DFT results

compound & space group & experimental value & method & result \\
\hline
triclinic LaCu$_3$Mn$_4$O$_{12}$ & P1, #1 & - & r2SCAN & density 5.67 g/cm³; energy above competing phases 40 meV/atom; cohesive energy 5.00 eV/atom \\
hexagonal CrOs$_3$ & P6$_3$/mmc, #194 & - & r2SCAN & density 19.24 g/cm³; cohesive energy 6.90 eV/atom; states at Fermi level 0.75 per eV per atom \\
cubic SbBS$_3$ & P2$_1$3, #198 & - & r2SCAN & density 2.54 g/cm³; energy above competing phases -21 meV/atom; cohesive energy 3.94 eV/atom \\
LiMn2F6 & C2/c & - & PBE & density 3.62 g/cm³; energy above competing phases 8 meV/atom; cohesive energy 4.34 eV/atom \\
orthorhombic CsK(OH)$_2$·6H$_2$O & Amm2, #38 & - & r2SCAN+rVV10 & density 2.44 g/cm³; energy above competing phases 22 meV/atom; cohesive energy 3.58 eV/atom \\
trigonal Ge$_2$As$_2$Te$_5$ & P-3m1, #164 & density = 6.3 g/cm³ (trigonal, X-ray density) & r2SCAN+rVV10 & density 6.31 g/cm³; energy above competing phases 30 meV/atom; cohesive energy 2.98 eV/atom \\
monoclinic BaOs$_2$O$_6$ & C2/m, #12 & - & r2SCAN & density 7.71 g/cm³; energy above competing phases 48 meV/atom; cohesive energy 5.58 eV/atom \\
LiInO2 & R-3m & - & r2SCAN+U & density 5.86 g/cm³ \\
orthorhombic Hg(SCN)Cl & Pnma, #62 & - & r2SCAN+D4 & density 4.52 g/cm³; energy above competing phases 265 meV/atom \\
tetragonal RbSb$_2$O$_5$F & I-4m2, #119 & - & r2SCAN+rVV10 & density 5.21 g/cm³; energy above competing phases 6 meV/atom; cohesive energy 4.28 eV/atom \\
PbMnF6 & R-3 & - & r2SCAN+U & density 5.36 g/cm³ \\
W3ReB2 & Fmm2 & - & r2SCAN & density 17.43 g/cm³; energy above competing phases 18 meV/atom; cohesive energy 7.57 eV/atom; states at Fermi level 0.53 per eV per atom \\